First-principles data

Task: estimate the transition-state theory on rev-vdW-DF2//r²SCAN+rVV10 result for the etch step (*N)2Si(OH)2 + H2O(g) + H2O(g) → (*N)Si(OH)3 + *NH + H2O(g) (H2O breaking the Si-N back bond, with a second H2O as the proton's relay; once the site has reacted with 1 H2O) on NH2/NH-terminated a-Si3N4 (4.3 NH2 nm⁻², 4.3 NH nm⁻²) (Si site with initial bond lengths Si-O 1.65, 1.66 Å and Si-N 1.74, 1.74 Å, breaking the 1.74 Å bond, 1.16 nm² cell) (remark: r2SCAN+rVV10 missed its lab check on barriers; its edge-sharing tetrahedra may be unusually reactive; one patch of a glass that a learned potential made; one site of one small amorphous model; the surface is metastable, as it has a lower form).
Answer: common logarithm of the rate coefficient in s⁻¹ for crossing the barrier from the adsorbed state at 25 °C -10.2, common logarithm of the rate coefficient in s⁻¹ for crossing the barrier from the adsorbed state at 250 °C -0.2 and common logarithm of the rate coefficient in s⁻¹ for crossing the barrier from the adsorbed state at 600 °C 5.1

Task: estimate the transition-state theory on HSE06-D3(BJ)//r²SCAN+rVV10 with a CCSD(T) cluster correction result for the reaction O-SiH2(NHtBu)* + NH2 → O-SiH(NHtBu)* + NH3 (hydrogen abstraction by a radical; following O-H* + SiH2(NHtBu)2 → O-SiH2(NHtBu)* + tBuNH2; the grafted Si is bonded to one O of the surface) on SiO2(101) (α-cristobalite, 4.9 single silanols/nm²) (computational cell spanning 1.63 nm^2) (remark: not checked against measurements; depends by tenths of an eV on whether the radical is hydrogen-bonded; depends on whether the radical takes a hydrogen bond).
Answer: common logarithm of the rate coefficient in s⁻¹ for reaction from the adsorbed state at T = 300 °C 8.2 and common logarithm of the rate coefficient in s⁻¹ for reaction from the adsorbed state at T = 400 °C 9.0